First-principles data

Within r²SCAN+rVV10, the (010) surface plane of Cs$_{3}$Y$_{3}$HgCd$_{2}$Se$_{9}$ (Cmcm, no. 63) is found to have an ionization potential of 3.46 eV.
The (30-1) surface plane of Y$_{12}$Bi$_{3}$PaO$_{28}$ (C2/m, no. 12) was studied in r2SCAN, where its ionization potential equals 5.90 eV.
The (110) surface plane of chalcopyrite MgGeAs$_{2}$ was studied in r2SCAN, where its ionization potential equals 5.43 eV.
The (101) surface plane of Ba$_{3}$GeO$_{5}$ (I4/mcm, no. 140) was studied in r2SCAN, where its ionization potential equals 4.31 eV.
The (110) surface plane of Tl$_{2}$MgSnS$_{4}$ (I-42m, no. 121) was studied in r2SCAN, where its ionization potential equals 5.06 eV.
Within r²SCAN+D4, the (010) surface plane of TiGeTe$_{4}$ (Cmc2$_{1}$, no. 36) is found to have an ionization potential of 4.74 eV.
Within r2SCAN, the (131) surface plane of Ca$_{5}$MnO$_{6}$ (C2/m, no. 12) is found to have an ionization potential of 2.95 eV.
The (10-11) surface plane of BaMg$_{2}$(PO$_{4}$)$_{2}$ (P-3, no. 147) was studied in r2SCAN, where its ionization potential equals 6.56 eV.